Simulation summary

[DFT-PBEsol] Sc₃InAl₂N₆ in P4mm, (001)-plane biaxial strain: +1.6%: computed band-gap energy = 0.39 eV
[DFT-PBE] ZnSnPAs in I2₁2₁2₁: computed band-gap energy = 0.39 eV
[WC] HfSiO₄ in Cmmm: computed band-gap energy = 1.78 eV; vs experiment: HfSiO4 (amorphous): band gap = 6.0 eV
[rev-vdW-DF2] Al₂TeSe in P3m1: computed band-gap energy = 0.97 eV
[HSE06@PBE] ZrHfO₄ in P4/mmm, under 15 GPa: computed band-gap energy = 5.48 eV
[rev-vdW-DF2] GaAl7N8 in Pmm2, +1.5% uniaxial strain along [001]: computed band-gap energy = 3.17 eV
[GW (G0W0 from PBE)] TiO₂ in I4₁/amd, fixed HfO₂ cell: computed band-gap energy = 3.03 eV; vs experiment: unstrained TiO2 (phase not stated): band gap = 3.05 eV (at T above 800 K)
[rSCAN] AlB2-type YB₂ in P6/mmm, ε_[1-100] = -0.75%, uniaxial: computed band-gap energy = 0.00 eV; vs experiment: unstrained YB2 (P6/mmm): band gap = 0 eV (metallic, no gap)